TiVP (Pnma); DFT-PBE; largest spin moment on one atom 0.000 μB
HfTaTi₂Si₄ (Pmmm); PET-OMAD-S (machine-learned potential) (remark: without LO-TO splitting); highest zone-center phonon frequency 391 cm-1
HfSi₂O₆ (C222); DFT-PBE; formation energy -2.98 eV/atom
HfTiGe2O8 (I-4m2); DFT-r2SCAN (remark: doubtful: it includes the strain energy of another functional's geometry); formation energy -2.63 eV/atom
Ga3P2As (I-4m2); HSE06@PBE; calculated band gap 2.06 eV
InGaN₂ (P3m1), under biaxial strain of -1.5% in the (0001) plane; GFN1-xTB (tight binding); volume 14.7 Å³/atom
Nb₃Mo₃C₂N₄ (P3̄m1); PET-MAD-S 1.6 (machine-learned potential); elastic constant C44 217.8 GPa; Poisson's ratio (Hill average) 0.260; longitudinal speed of sound in a polycrystal 7.672 km/s; transverse speed of sound in a polycrystal 4.372 km/s; elastic Debye temperature 656.3 K
YSc₂N₃ (P3̄m1); MACE-MPA-0+D3(BJ) (machine-learned potential); lowest optical phonon at the zone centre (negative if imaginary) 155.1 cm⁻¹
NiAs-type TiAs (P63/mmc), -0.8% biaxial strain in the (0001) plane; PET-MAD-S 1.6 (machine-learned potential); energy relative to the unstrained cell 1.263 meV/atom; mean in-plane stress, positive in tension -1.332 GPa
Sn₂S₃Se, 2D sheet, same cell size and shape as Mo₂S₃Se; HSEsol (remark: doubtful: this k-mesh is coarse for a metal); work function 5.42 eV
Ta₅TiC₃Si₃ (Cm), under biaxial strain of -1.5% in the (001) plane; DFT-PBEsol; volume 13.4 Å³/atom
InGe₂NbO₆ (P4/mmm); DFT-PBE; hole mass (harmonic mean over directions) 1.038 m_e